Ge2SbInS5 [P3m1]; DFT (LDA) (remark: doubtful: it includes the strain energy of another functional's geometry); heat of formation -0.40 eV per atom
Pt6TiSi2 [P-6]; rSCAN; cell volume per atom 15.0 Å³/atom
WMoS2Se2 [Cm]; PBE+D3(BJ); heat of formation -0.79 eV per atom
cubic perovskite barium stannate; DFT-r2SCAN; transverse acoustic velocity vT in polycrystalline form 3.787 km s⁻¹; elastic-constant Debye temperature TD 516.5 K; vs experimental value: transverse speed of sound 3333 m/s (cubic perovskite), Debye temperature 522 K (ceramic, from elastic constants, 95% dense, ultrasonic pulse-echo)